Simulation summary

At the DFT-r2SCAN level, Cu$_{6}$Zn$_{2}$Ge (#2) shows a formation energy per atom of -0.02 eV atom⁻¹.